{"compound": "zero-bias MIM junction of FE Hf0.5Zr0.5O2(001) (Pca2_1) with Mo(110) on both sides", "system": "8 cation planes thick, ordered alloy, bcc Mo strained to fit the film, abrupt single-domain model, polarization counted from cubic fluorite, with La in place of all the outermost cations and 1/2 O removed for each outermost cation at its top interface, polarized toward the top interface, at the interface that the polarization points toward", "method": "r2SCAN+rVV10", "remark": "not checked against measurements; the film reconstructed here", "distance from the film's outermost cations to the electrode's first plane [Å]": 2.88, "buckling of the electrode's first plane [Å]": 0.31, "Bader charge of the nearer half of the electrode [e/nm²]": -1.02, "mean Bader charge of the film's outermost O [e]": -1.29, "greatest height of the film's O beyond its outermost cations [Å]": 1.30}
{"compound": "zero-bias MIM junction of FE Hf0.5Zr0.5O2(111) (Pca2_1) with Ru(0001) on both sides", "system": "6 cation planes thick, ordered alloy, hcp Ru strained to fit the film, abrupt single-domain model, polarization counted from cubic fluorite, with 1/2 H added for each outermost cation at its top interface, polarized toward the top interface, at the interface that the polarization points away from", "method": "r2SCAN+rVV10", "remark": "not checked against measurements", "distance from the film's outermost cations to the electrode's first plane [Å]": 2.89, "buckling of the electrode's first plane [Å]": 0.15, "Bader charge of the nearer half of the electrode [e/nm²]": 1.34, "mean Bader charge of the film's outermost O [e]": -1.24, "greatest height of the film's O beyond its outermost cations [Å]": 0.98}
{"compound": "(001)-oriented SrVO3/P4mm-BaTiO3/SrVO3 heterostructure with VO2-terminated electrodes under short-circuit boundary conditions", "system": "17 cation planes thick, ending in BaO, cubic perovskite SrVO3 strained to fit the film, abrupt single-domain model, at the interface that the polarization points away from", "method": "r2SCAN+rVV10", "remark": "not checked against measurements", "distance from the film's outermost cations to the electrode's first plane [Å]": 2.01, "buckling of the electrode's first plane [Å]": 0.06, "Bader charge of the nearer half of the electrode [e/nm²]": -0.59, "mean Bader charge of the film's outermost O [e]": -1.23, "greatest height of the film's O beyond its outermost cations [Å]": 0.11}
{"compound": "CoSi2(001)/t-ZrO2(100)/CoSi2(001) capacitor (P42/nmc film, Si-terminated electrodes) under short-circuit boundary conditions", "system": "8 cation planes thick, clamped to the polar phase's lattice, pseudocubic indices, fourfold axis in the plane along the polar phase's long axis, fluorite-type CoSi2 strained to fit the film, abrupt single-domain model, at the narrower of its two interfaces", "method": "r2SCAN+rVV10", "remark": "not checked against measurements; the film's middle turned polar; the film reconstructed here", "distance from the film's outermost cations to the electrode's first plane [Å]": 2.48, "buckling of the electrode's first plane [Å]": 0.11, "Bader charge of the nearer half of the electrode [e/nm²]": 2.80, "mean Bader charge of the film's outermost O [e]": -1.49, "greatest height of the film's O beyond its outermost cations [Å]": 0.86}
{"compound": "short-circuited Ag(001)/PbTiO3(001)/Ag(001) capacitor with a tetragonal P4mm film", "system": "17 cation planes thick, ending in TiO2, fcc Ag strained to fit the film, abrupt single-domain model, at the interface that the polarization points away from", "method": "r2SCAN+rVV10", "remark": "not checked against measurements; the electrode is strained by up to 5.0%", "distance from the film's outermost cations to the electrode's first plane [Å]": 2.57, "buckling of the electrode's first plane [Å]": 0.00, "Bader charge of the nearer half of the electrode [e/nm²]": 2.01, "mean Bader charge of the film's outermost O [e]": -1.19, "greatest height of the film's O beyond its outermost cations [Å]": 0.29}
{"compound": "wurtzite-phase GaN (0001) layer between two grounded Zr-terminated ZrN (111) contacts", "system": "8 cation planes thick, rock-salt ZrN strained to fit the film, abrupt single-domain model, at the interface that the polarization points away from", "method": "r2SCAN+rVV10", "remark": "not checked against measurements", "distance from the film's outermost cations to the electrode's first plane [Å]": 2.46, "buckling of the electrode's first plane [Å]": 0.00, "Bader charge of the nearer half of the electrode [e/nm²]": 7.11, "mean Bader charge of the film's outermost N [e]": -1.74, "greatest height of the film's N beyond its outermost cations [Å]": 0.75}
{"compound": "short-circuited Ir(001)/KNbO3(001)/Ir(001) capacitor with a tetragonal P4mm film", "system": "17 cation planes thick, ending in KO, fcc Ir strained to fit the film, abrupt single-domain model, at the interface that the polarization points away from", "method": "r2SCAN+rVV10", "remark": "not checked against measurements", "distance from the film's outermost cations to the electrode's first plane [Å]": 2.58, "buckling of the electrode's first plane [Å]": 0.28, "Bader charge of the nearer half of the electrode [e/nm²]": 1.60, "mean Bader charge of the film's outermost O [e]": -1.08, "greatest height of the film's O beyond its outermost cations [Å]": 0.46}
{"compound": "wurtzite-phase Al0.67Sc0.33N (0001) layer between two grounded Rh-terminated RhAl (001) contacts", "system": "8 cation planes thick, ordered alloy with zigzag chains of the rarer cation, CsCl-type RhAl strained to fit the film, abrupt single-domain model, at the interface that the polarization points away from", "method": "r2SCAN+rVV10", "remark": "not checked against measurements; the electrode is strained by up to 5.3%", "distance from the film's outermost cations to the electrode's first plane [Å]": 2.45, "buckling of the electrode's first plane [Å]": 0.18, "Bader charge of the nearer half of the electrode [e/nm²]": 1.45, "mean Bader charge of the film's outermost N [e]": -1.91, "greatest height of the film's N beyond its outermost cations [Å]": 0.67}
{"compound": "(001)-oriented SrRuO3/P4mm-PbZr0.5Ti0.5O3/SrRuO3 heterostructure with SrO-terminated electrodes under short-circuit boundary conditions", "system": "17 cation planes thick, ending in (Zr,Ti)O2, ordered alloy, cubic perovskite SrRuO3 strained to fit the film, abrupt single-domain model, at the interface that the polarization points away from", "method": "r2SCAN+rVV10", "remark": "not checked against measurements", "distance from the film's outermost cations to the electrode's first plane [Å]": 2.12, "buckling of the electrode's first plane [Å]": 0.28, "Bader charge of the nearer half of the electrode [e/nm²]": 2.58, "mean Bader charge of the film's outermost O [e]": -1.33, "greatest height of the film's O beyond its outermost cations [Å]": 0.32}
{"compound": "parallel-plate capacitor of wurtzite-type Al0.67Sc0.33N(0001) with both Pt(111) plates grounded", "system": "8 cation planes thick, ordered alloy with zigzag chains of the rarer cation, fcc Pt strained to fit the film, abrupt single-domain model, with Si in place of all the outermost cations at its top interface, polarized toward the top interface, at the interface that the polarization points toward", "method": "r2SCAN+rVV10", "remark": "not checked against measurements; an electrode reconstructed; the film reconstructed here", "distance from the film's outermost cations to the electrode's first plane [Å]": 1.69, "buckling of the electrode's first plane [Å]": 1.72, "Bader charge of the nearer half of the electrode [e/nm²]": -9.53, "mean Bader charge of the film's outermost N [e]": -2.18, "greatest height of the film's N beyond its outermost cations [Å]": -0.53}
{"compound": "short-circuited Pt(001)/BaTiO3(001)/Pt(001) capacitor with a tetragonal P4mm film", "system": "9 cation planes thick, ending in TiO2, fcc Pt strained to fit the film, abrupt single-domain model, polarity named as it started, at the interface that the polarization points away from", "method": "r2SCAN+rVV10", "remark": "not checked against measurements; the film lost most of its polarization as it relaxed", "distance from the film's outermost cations to the electrode's first plane [Å]": 2.07, "buckling of the electrode's first plane [Å]": 0.00, "Bader charge of the nearer half of the electrode [e/nm²]": 0.03, "mean Bader charge of the film's outermost O [e]": -1.15, "greatest height of the film's O beyond its outermost cations [Å]": -0.05}
{"compound": "zero-bias MIM junction of FE Hf0.5Zr0.5O2(001) (Pca2_1) with W(110) on both sides", "system": "10 cation planes thick, ordered alloy, bcc W strained to fit the film, abrupt single-domain model, polarization counted from cubic fluorite, at the interface that the polarization points toward", "method": "r2SCAN+rVV10", "remark": "not checked against measurements", "distance from the film's outermost cations to the electrode's first plane [Å]": 2.56, "buckling of the electrode's first plane [Å]": 0.32, "Bader charge of the nearer half of the electrode [e/nm²]": -0.05, "mean Bader charge of the film's outermost O [e]": -1.26, "greatest height of the film's O beyond its outermost cations [Å]": 0.91}
{"compound": "polar Pca2_1 HfO2(001) slab between the N faces of two WN(0001) electrodes shorted together", "system": "8 cation planes thick, NiAs-type WN strained to fit the film, abrupt single-domain model, polarization counted from cubic fluorite, at the interface that the polarization points toward", "method": "r2SCAN+rVV10", "remark": "not checked against measurements; the electrode is strained by up to 6.7%; an electrode reconstructed; the film reconstructed here", "distance from the film's outermost cations to the electrode's first plane [Å]": 2.17, "buckling of the electrode's first plane [Å]": 0.58, "Bader charge of the nearer half of the electrode [e/nm²]": -3.49, "mean Bader charge of the film's outermost O [e]": -1.26, "greatest height of the film's O beyond its outermost cations [Å]": -0.03}
{"compound": "short-circuited Al(001)/KNbO3(001)/Al(001) capacitor with a tetragonal P4mm film", "system": "17 cation planes thick, ending in KO, fcc Al strained to fit the film, abrupt single-domain model, at the interface that the polarization points toward", "method": "r2SCAN+rVV10", "remark": "not checked against measurements; an electrode reconstructed", "distance from the film's outermost cations to the electrode's first plane [Å]": 2.60, "buckling of the electrode's first plane [Å]": 1.11, "Bader charge of the nearer half of the electrode [e/nm²]": 3.91, "mean Bader charge of the film's outermost O [e]": -1.50, "greatest height of the film's O beyond its outermost cations [Å]": 0.29}
{"compound": "(001)-oriented SrRuO3/P4mm-PbTiO3/SrRuO3 heterostructure with SrO-terminated electrodes under short-circuit boundary conditions", "system": "17 cation planes thick, ending in TiO2, cubic perovskite SrRuO3 strained to fit the film, abrupt single-domain model, at the interface that the polarization points away from", "method": "r2SCAN+rVV10", "remark": "not checked against measurements", "distance from the film's outermost cations to the electrode's first plane [Å]": 2.02, "buckling of the electrode's first plane [Å]": 0.17, "Bader charge of the nearer half of the electrode [e/nm²]": 2.09, "mean Bader charge of the film's outermost O [e]": -1.29, "greatest height of the film's O beyond its outermost cations [Å]": 0.18}
{"compound": "parallel-plate capacitor of wurtzite-type AlN(0001) with both Ag(111) plates grounded", "system": "8 cation planes thick, fcc Ag strained to fit the film, abrupt single-domain model, at the interface that the polarization points toward", "method": "r2SCAN+rVV10", "remark": "not checked against measurements; the electrode is strained by up to 5.3%; an electrode reconstructed", "distance from the film's outermost cations to the electrode's first plane [Å]": 2.49, "buckling of the electrode's first plane [Å]": 0.17, "Bader charge of the nearer half of the electrode [e/nm²]": -4.84, "mean Bader charge of the film's outermost N [e]": -2.40, "greatest height of the film's N beyond its outermost cations [Å]": -0.60}
{"compound": "a shorted capacitor of wurtzite Ga0.67Sc0.33N (0001) between Ta-ended TaN(111) electrodes", "system": "8 cation planes thick, ordered alloy with zigzag chains of the rarer cation, rock-salt TaN strained to fit the film, single domain, at the interface that the polarization points away from", "method": "r2SCAN+rVV10", "remark": "not checked against measurements; the electrode is strained by up to 6.5%; an interface reacted", "distance from the film's outermost cations to the electrode's first plane [Å]": 2.25, "buckling of the electrode's first plane [Å]": 0.16, "Bader charge of the nearer half of the electrode [e/nm²]": 11.68, "mean Bader charge of the film's outermost N [e]": -1.64, "greatest height of the film's N beyond its outermost cations [Å]": 2.30}
{"compound": "short-circuited capacitor of tetragonal P4mm PbTiO3(001) with Rh-terminated RhAl(001) electrodes", "system": "17 cation planes thick, ending in TiO2, CsCl-type RhAl strained to fit the film, abrupt single-domain model, at the interface that the polarization points away from", "method": "r2SCAN+rVV10", "remark": "not checked against measurements; the electrode is strained by up to 7.8%", "distance from the film's outermost cations to the electrode's first plane [Å]": 2.33, "buckling of the electrode's first plane [Å]": 0.00, "Bader charge of the nearer half of the electrode [e/nm²]": 2.12, "mean Bader charge of the film's outermost O [e]": -1.15, "greatest height of the film's O beyond its outermost cations [Å]": 0.27}
{"compound": "zero-bias MIM junction of FE ZrO2(001) (Pca2_1) with Rh(111) on both sides", "system": "8 cation planes thick, fcc Rh strained to fit the film, abrupt single-domain model, polarization counted from cubic fluorite, at the interface that the polarization points away from", "method": "r2SCAN+rVV10", "remark": "not checked against measurements", "distance from the film's outermost cations to the electrode's first plane [Å]": 3.04, "buckling of the electrode's first plane [Å]": 0.24, "Bader charge of the nearer half of the electrode [e/nm²]": 1.65, "mean Bader charge of the film's outermost O [e]": -1.15, "greatest height of the film's O beyond its outermost cations [Å]": 1.69}
{"compound": "a shorted capacitor of polar (Pca21) Hf0.5Zr0.5O2 (001) between Ti-ended TiN(111) electrodes", "system": "8 cation planes thick, ordered alloy, rock-salt TiN strained to fit the film, abrupt single-domain model, polarization counted from cubic fluorite, with Ti in place of all the outermost cations at its top interface, polarized toward the top interface, at the interface that the polarization points toward", "method": "r2SCAN+rVV10", "remark": "not checked against measurements; the film became distorted at an interface; the film reconstructed here", "distance from the film's outermost cations to the electrode's first plane [Å]": 2.56, "buckling of the electrode's first plane [Å]": 0.13, "Bader charge of the nearer half of the electrode [e/nm²]": 6.95, "mean Bader charge of the film's outermost O [e]": -1.36, "greatest height of the film's O beyond its outermost cations [Å]": 1.47}
{"compound": "wurtzite-phase GaN (0001) layer between two grounded O-terminated RuO2 (101) contacts", "system": "8 cation planes thick, rutile RuO2 strained to fit the film, single domain, at the interface that the polarization points away from", "method": "r2SCAN+rVV10", "remark": "not checked against measurements; the electrode is strained by up to 5.2%; an electrode reconstructed; an interface reacted", "distance from the film's outermost cations to the electrode's first plane [Å]": 1.55, "buckling of the electrode's first plane [Å]": 2.38, "Bader charge of the nearer half of the electrode [e/nm²]": -1.50, "mean Bader charge of the film's outermost N [e]": -1.16, "greatest height of the film's N beyond its outermost cations [Å]": 2.47}
{"compound": "a shorted capacitor of wurtzite Al0.75Sc0.25N (0001) between N-ended TaN(111) electrodes", "system": "8 cation planes thick, ordered alloy with zigzag chains of the rarer cation, rock-salt TaN strained to fit the film, abrupt single-domain model, at the interface that the polarization points away from", "method": "r2SCAN+rVV10", "remark": "not checked against measurements; an electrode reconstructed", "distance from the film's outermost cations to the electrode's first plane [Å]": 2.85, "buckling of the electrode's first plane [Å]": 0.14, "Bader charge of the nearer half of the electrode [e/nm²]": 2.67, "mean Bader charge of the film's outermost N [e]": -2.09, "greatest height of the film's N beyond its outermost cations [Å]": 0.66}
{"compound": "polar Pca2_1 Hf0.5Zr0.5O2(001) slab between the C faces of two TaC(111) electrodes shorted together", "system": "8 cation planes thick, ordered alloy, rock-salt TaC strained to fit the film, single domain, polarization counted from cubic fluorite, at the interface that the polarization points toward", "method": "r2SCAN+rVV10", "remark": "not checked against measurements; an electrode reconstructed; an interface reacted; the film reconstructed here", "distance from the film's outermost cations to the electrode's first plane [Å]": 1.61, "buckling of the electrode's first plane [Å]": 0.86, "Bader charge of the nearer half of the electrode [e/nm²]": -1.85, "mean Bader charge of the film's outermost O [e]": -1.27, "greatest height of the film's O beyond its outermost cations [Å]": 2.09}
{"compound": "short-circuited Rh(001)/KNbO3(001)/Rh(001) capacitor with a tetragonal P4mm film", "system": "17 cation planes thick, ending in KO, fcc Rh strained to fit the film, abrupt single-domain model, at the interface that the polarization points away from", "method": "r2SCAN+rVV10", "remark": "not checked against measurements", "distance from the film's outermost cations to the electrode's first plane [Å]": 2.52, "buckling of the electrode's first plane [Å]": 0.31, "Bader charge of the nearer half of the electrode [e/nm²]": 1.63, "mean Bader charge of the film's outermost O [e]": -1.08, "greatest height of the film's O beyond its outermost cations [Å]": 0.40}